Simulation summary

Within r²SCAN ΔSCF, a Ga atom (neighbours O at 1.80, 1.82 and 1.91 Å; H at 1.63 Å; nearest metal Zn at 3.13 Å; 1.63 Å from the defect) at an O vacancy holding two H (charge 0; as two H on metals; the missing O was bonded to 2 Ga and 1 Zn; nearest metals Zn at 1.8 Å, Ga at 2.0 Å, Ga at 2.2 Å, In at 3.6 Å and Zn at 3.7 Å) in InGaZnO4 quenched into the amorphous state at 270 K ps⁻¹ (remark: not checked against measurements; a learned potential made the glass; includes a lasting rearrangement of the glass) is found to have a Ga 2p chemical shift in binding energy, referenced to the average of all Ga sites in the defect-free film of 0.08 eV.

Within PBEsol ΔSCF on r²SCAN geometries, a Na-on-Ga substitution in beta-gallium oxide (charge -2, on the Ga site with 6 O at 1.94 to 2.07 Å, atom: Ga with 6 O at 1.87 to 2.13 Å, 3.0 Å from the defect) (remark: such values missed their lab check, which had only other elements) is found to have a Ga 2p core-level shift relative to the same site in the perfect crystal of -0.92 eV and a Ga 2p XPS chemical shift vs. the mean of all gallium sites in the defect-free crystal of -0.99 eV.